{"compound": "hydroxylated (-111) surface of monoclinic ZrO2 with 4.5 bridging OH groups per nm²", "system": "surface Zr atom (bonded to 6 O, and to O of the adsorbate; 1.5 Å below the adsorbate-free surface's top heavy atom; one of 2 alike) beside reacted hexafluoroacetylacetone (enol) (split into C5HF6O2 (on Zr) and H (on O)), adsorbed at a surface density of 0.75 × 10¹⁴ per cm²", "method": "HSE06 ΔSCF on r2SCAN+rVV10 geometries", "remark": "its lab check passed, but had no case like this; other products may be lower; less sure for a transition metal in a compound", "Zr 3d5/2 chemical shift referenced to the substrate's own Zr 3d5/2 line [eV]": 0.11}
{"compound": "oxygen vacancy (V_O) close to the interface between amorphous HfO2 and amorphous SiO2", "system": "2.0 Å into the amorphous HfO2 from interface 1, total charge +2, reaction: H in the O vacancy + H on a nearby anion → the vacancy + H2", "method": "HISS", "remark": "one path at one site in one model; may include a change elsewhere in the stack; not checked against measurements", "forward reaction barrier [eV]": 1.12, "E_a,rev [eV]": 0.16, "ΔE = E_final − E_initial [eV]": 0.96}
{"compound": "Gd,Si-codoped polar orthorhombic (Pca2_1) ZrO2 with Gd on 6.25% and Si on 3.12% of the cation sites and compensating vacancies on 1.56% of the O sites", "system": "zero stress, single Zr29Gd2SiO63 SQS, single domain, axis 1 ∥ long axis, axis 3 ∥ P (fluorite reference)", "method": "r2SCAN+rVV10", "remark": "not checked against measurements", "elastic tensor component C44 [GPa]": 69, "elastic tensor component C55 [GPa]": 63, "elastic tensor component C66 [GPa]": 100}
{"compound": "a-InGaO (In:Ga = 3:1)", "system": "O atom (bonded to 2 In and 1 Ga; 3.48 Å from the defect) at interstitial H (charge +1; as a hydroxyl; nearest metals Ga at 2.4 Å, In at 2.5 Å, Ga at 2.5 Å, In at 2.5 Å and In at 2.6 Å)", "method": "HSE06 on r2SCAN geometries", "remark": "such values missed their lab check; a learned potential made the glass; the structure isn't a minimum in HSE06", "¹⁷O quadrupolar coupling constant C_Q [MHz]": 5.76}
{"compound": "bare TiN(100)", "system": "ordered monolayer of the thiol C6H6S (R-SH → RS* + ½ H2, R = phenyl), 4.48 molecules per nm², 2 per cell", "method": "BEEF-vdW on rev-vdW-DF2 geometries", "remark": "this kind of calculation missed its lab check; such changes were mostly too negative", "work function difference (coated minus uncoated) [eV]": 0.73}
{"compound": "MoNCl4* dissociation to MoCl4* and N* on β-Mo2N(001) (Mo/N termination)", "method": "rev-vdW-DF2", "remark": "this method missed its lab check; the program warned about an electronic state; a much lower path may exist", "intrinsic activation energy of the surface step, from the adsorbed reactant [eV]": 1.54}
{"compound": "w-GaN:Lu with Lu at 33.3% of cation sites", "system": "(0001) film, +3% biaxial strain, one Ga32Lu16N48 SQS", "method": "r2SCAN+rVV10", "mean Z* of Ga normal to the c axis [e]": 2.76, "mean Z*_33 of Ga (3 ∥ c) [e]": 2.83, "mean Z* of Lu normal to the c axis [e]": 2.82, "mean Z*_33 of Lu (3 ∥ c) [e]": 3.39, "mean Z* of N normal to the c axis [e]": -2.78, "mean Z*_33 of N (3 ∥ c) [e]": -3.02}
{"compound": "silicon (100) surface, 2×1 dimer reconstruction, with one chlorine atom on each dimer atom", "system": "reaction HfCl4 → HfCl4 (which only trades Cl with the surface, and is left with no bond to it), 1.18 nm² supercell, gas pressure 10 Pa", "method": "transition-state theory on optB88-vdW//r2SCAN+rVV10", "remark": "r2SCAN+rVV10 missed its lab check on sticking probabilities; a product has no bond to the surface, and might desorb; the product can fall back, so it assumes a further step that takes 1 s", "log10 of net reaction events per site per second at 150 °C, disregarding competing reactions": -8.2, "log10 of net reaction events per site per second at 250 °C, disregarding competing reactions": -8.9, "log10 of net reaction events per site per second at 350 °C, disregarding competing reactions": -9.5, "log10 of net reaction events per site per second at 450 °C, disregarding competing reactions": -9.8}
{"compound": "interstitial H in amorphous InGaZnO4 of low density (4.75 g/cm³)", "system": "mean over 3 sites with 2 In + 1 Ga around the hydroxyl's O, Fermi level at the conduction band minimum, against ½H2", "method": "HSE", "remark": "a learned potential made the glass; not checked against measurements", "defect formation energy, q = +1 [eV]": -0.47}
{"compound": "HfN", "space_group": "Fm-3m", "system": "vacancy-mediated Ti diffusion, on the Hf sublattice, in a pair with one Hf vacancy", "method": "optB86b-vdW on r2SCAN geometries", "remark": "not checked against measurements", "impurity–vacancy binding energy (positive if attractive) [eV]": 0.04}
{"compound": "O-precovered Mo(110) (8.0 O per nm²) with adsorbed CH2CH", "system": "surface cell area 1.12 nm²", "method": "rev-vdW-DF2", "remark": "the layer rearranges into a higher form than its reference, and a lower one may exist", "net atoms-in-molecules (AIM) charge of the adsorbate [e]": -0.83, "adsorption-induced work function change [eV]": -0.17, "upper end of the adsorbate's harmonic vibrational spectrum [1/cm]": 2978}
{"compound": "fluorinated m-HfO2(-111) slab with 18.3 F atoms per nm² of surface", "system": "C atom (bonded to H and 2 C; one of 5 alike) of intact adsorbed aniline, adsorbed at a surface density of 0.76 × 10¹⁴ per cm²", "method": "r2SCAN ΔSCF on r2SCAN+rVV10 geometries", "remark": "not checked against measurements; the surface is metastable, as it has a lower form; a bond of the surface opens", "core-level C 1s binding-energy shift (relative to C bonded to H and 2 C in gaseous aniline, 1.39 and 1.40 Å from its heavy neighbours) [eV]": 0.90, "initial-state part of the C 1s shift (relative to C bonded to H and 2 C in gaseous aniline, 1.39 and 1.40 Å from its heavy neighbours) [eV]": 1.85, "final-state (screening) part of the C 1s shift (relative to C bonded to H and 2 C in gaseous aniline, 1.39 and 1.40 Å from its heavy neighbours) [eV]": -0.95}
{"compound": "gas-phase dissociative ionization e⁻ + Et2S → CH3CH2SCH2CH2⁺ (rearranged) + H + 2 e⁻", "system": "parent molecule: diethyl sulfide", "method": "PBE0-D3(BJ)//ωB97X-D3(BJ)", "remark": "not checked against measurements", "thermochemical threshold at 0 K [eV]": 10.17}
{"compound": "amorphous In-Ga-Zn oxide (In:Ga:Zn = 1:3:2)", "system": "O atom (neighbours Zn at 1.94 Å (which has 4 O), In at 2.07 Å (5 O), Zn at 2.07 Å (5 O), In at 2.12 Å (5 O); 2.98 Å from the defect) at an O vacancy (charge +1; the missing O was bonded to 1 In and 2 Zn; nearest metals In at 2.0 Å, Zn at 2.0 Å, Zn at 2.5 Å, In at 3.4 Å and In at 3.4 Å)", "method": "HSE06 on r2SCAN geometries", "remark": "a learned potential made the glass; this form is never the stable one in HSE06", "s contribution to the local spin moment in the PAW sphere [electrons]": 0.007, "p-electron spin moment of the atom within its PAW sphere [electrons]": 0.052}
{"compound": "w-GaN:Sc with Sc at 33.3% of cation sites", "system": "(0001) film, biaxial strain ε = -3%, one Ga32Sc16N48 quasirandom cell, no domain walls", "method": "r2SCAN+rVV10", "remark": "not checked against measurements", "33 component of the piezoelectric stress tensor e [C m⁻²]": 0.81, "31 component of the piezoelectric stress tensor e [C m⁻²]": -0.66, "15 component of the piezoelectric stress tensor e [C m⁻²]": -0.46, "effective piezoelectric stress coefficient e31,f of a clamped film [C m⁻²]": -1.02}
{"compound": "the reaction N2H4* → NH2NH* + H* on Ru(0001) precovered with 1.3 (EtCp) per nm²", "system": "1.59 nm² cell", "method": "rev-vdW-DF2", "remark": "this method missed its lab check on clean surfaces' barriers; any barrier to entering the layer is left out", "energy of the activated complex relative to the reactant in the gas phase [eV]": -0.58}
{"compound": "tetragonal (P42/nmc) ZrO2 with Ga on 6.25% of the cation sites and compensating vacancies on 1.56% of the O sites", "system": "clamped to the polar phase's (111) plane at +1% biaxial strain, in its own lowest orientation, one quasi-random Zr30Ga2O63 cell", "method": "GGA-PBEsol", "remark": "not checked against measurements", "pseudocubic lattice parameter, shortest axis [Å]": 5.076, "second-longest pseudocubic lattice parameter [Å]": 5.080, "long-axis lattice parameter of the pseudocubic cell [Å]": 5.202}
{"compound": "bare W(110)", "system": "trichloro(propyl)silane adsorbed, 1.13 nm² cell", "method": "RPBE//r2SCAN+rVV10", "remark": "not checked against measurements", "molecular ΔE_ads (negative for binding) [eV]": 0.53}
{"compound": "two-atom system of uncharged Na and Rb in free space", "system": "in the lowest electronic state located", "method": "scalar-relativistic r2SCAN", "energy gap between the two lowest electronic configurations found at 0.2 Å [eV]": 0.16, "energy gap between the two lowest electronic configurations found at 0.25 Å [eV]": 0.40, "energy gap between the two lowest electronic configurations found at 0.3 Å [eV]": 0.85, "energy gap between the two lowest electronic configurations found at 0.35 Å [eV]": 0.80, "energy gap between the two lowest electronic configurations found at 0.4 Å [eV]": 0.78, "energy gap between the two lowest electronic configurations found at 0.45 Å [eV]": 0.78}
{"compound": "gas-phase reaction Ga(GeH3)Cl2 → GaCl2 + GeH3", "method": "r2SCAN-D4//PBE0-D3(BJ)", "remark": "not checked against measurements", "bond dissociation enthalpy at 298 K [kJ/mol]": 261.5}
{"compound": "amorphous SiO2 with 4.1 OH per nm²", "system": "reaction O-H* + AlMe3 → O-AlMe2* + CH4 (AlMe3 = trimethylaluminium), 1.45 nm² cell, gas at 10 Pa", "method": "transition-state theory on HSE06-D3(BJ)//r2SCAN+rVV10", "remark": "r2SCAN+rVV10 missed its lab check on sticking probabilities; one patch of a glass that a learned potential made; the slab has a lower form", "log10 of net reaction events per site per second at 150 °C, disregarding competing reactions": 4.5, "log10 of net reaction events per site per second at 250 °C, disregarding competing reactions": 4.4, "log10 of net reaction events per site per second at 350 °C, disregarding competing reactions": 4.4, "log10 of net reaction events per site per second at 450 °C, disregarding competing reactions": 4.3}
{"compound": "a-GaZnO (Ga:Zn = 1:2)", "system": "O atom (neighbours Ga at 1.84 Å (which has 4 O), Zn at 1.87 Å (4 O), Zn at 1.99 Å (4 O); 2.63 Å from the defect) at an O vacancy (charge +2; the missing O was bonded to 1 Ga and 2 Zn; nearest metals Zn at 2.1 Å, Ga at 2.5 Å, Zn at 2.5 Å, Ga at 2.6 Å and Ga at 3.7 Å)", "method": "r2SCAN ΔSCF", "remark": "not checked against measurements; a learned potential made the glass; without the cell's charged background, about 0.2 eV higher per unit of positive charge", "O 1s core-level binding energy shift relative to the O average in the defect-free film [eV]": 0.25}
{"compound": "gaseous InH2", "system": "name: indium dihydride", "method": "B2GP-PLYP-D3(BJ)//ωB97X-D3(BJ)", "remark": "not checked against measurements", "vertical IP [eV]": 7.62, "IP_ad [eV]": 6.65, "EA_v [eV]": 0.89, "adiabatic electron affinity [eV]": 1.32, "anion VDE [eV]": 1.64}
{"compound": "Sn in place of one Si atom in the top plane of the Co/Si-terminated CoSi(100) surface", "method": "BEEF-vdW on rescaled rev-vdW-DF2 geometries", "remark": "the same calculation in rev-vdW-DF2 missed its lab check on pure metals; the clean slab may be magnetic", "substitution energy referenced to solid α-Sn and solid Si [eV]": 0.26}
{"compound": "solid NiCl2", "space_group": "R-3m", "system": "etch reaction NiCl2(s) + 2 H(Me2amd)(g) → Ni(Me2amd)2(g) + 2 HCl(g) (Me2amd = N,N'-dimethylacetamidinate)", "method": "ωB97M-V//r2SCAN+rVV10", "remark": "only r2SCAN+rVV10 has a lab check's verdict", "total reaction energy per atom removed [eV]": 3.14}
{"compound": "amorphous In-Ga-Zn oxide (In:Ga:Zn = 2:1:1)", "system": "O atom (bonded to 2 In and 1 Ga at 1.81 to 2.12 Å), defect-free, quenched sample 6", "method": "HSE06 on r2SCAN geometries", "remark": "such values missed their lab check; a learned potential made the glass", "¹⁷O quadrupolar coupling constant C_Q [MHz]": 5.84}
{"compound": "two-atom system of uncharged Be and P in free space", "system": "lowest-energy electronic solution found, classical scattering integral over the repulsive part of the pair potential, energy as E_CM", "method": "scalar-relativistic MP2", "remark": "not checked against measurements", "MTCS at 100 eV [Å²]": 1.62, "MTCS at 300 eV [Å²]": 0.774, "MTCS at 1000 eV [Å²]": 0.300, "MTCS at 3000 eV [Å²]": 0.0970}
{"compound": "N2 adsorbed on Ge(100)-(2×1), with one H on each dimer atom", "system": "coverage 0.78 per nm², intact", "method": "HSE06-D3//r2SCAN+rVV10", "remark": "not checked against measurements", "E_slab+ads − E_slab − E_ads,free [eV]": -0.15}
{"compound": "Ge dangling bond (backed by two Ge and one O) with B in place of the Ge near the interface of Al2O3 on Ge(001)", "system": "0.8 Å inside the Ge from interface 1, where its top (001) surface meets Al2O3", "method": "HSE", "remark": "one site in one model; shallow levels aren't counted; the defect moves or rebonds away from this site", "preferred charge state for a Fermi level at the Ge valence-band edge [e]": 0.00, "stable charge state with the Fermi level at the conduction band minimum of Ge [e]": -2}
{"compound": "AlN (wurtzite), Ga content 16.7% and Lu content 16.7% of cation sites", "system": "fully relaxed Al32Ga8Lu8N48 supercell, one special quasi-random structure", "method": "DFT-LDA", "remark": "the same calculation in r2SCAN+rVV10 missed its lab check", "ε_∞,⊥": 5.18, "optical dielectric constant along the c-axis": 5.35}
{"compound": "the gas-phase dissociative electron attachment e⁻ + WF4(NH2) → WF3(NH2)⁻ + F", "method": "B2GP-PLYP-D3(BJ)//ωB97X-D3(BJ)", "remark": "not checked against measurements", "thermochemical threshold at 0 K [eV]": 3.94}
{"compound": "regular Al-O bond near the interface of Al2O3 on As-terminated In0.5Ga0.5As(001)", "system": "1.0 Å into the amorphous Al2O3 from interface 1, the upper As-terminated (001) face of In0.5Ga0.5As against Al2O3, total charge 0, reaction: Al-O + H2O → Al-OH + H-O", "method": "HSE06 + transition-state theory with a kT/h prefactor", "remark": "one path at one site in one model; the bonds that change differ from those named; the reactants have a lower arrangement; not checked against measurements", "log10 of the ZPE-corrected forward rate constant in s⁻¹ at 125 °C": 1.8, "log10 of the ZPE-corrected forward rate constant in s⁻¹ at 400 °C": 6.6}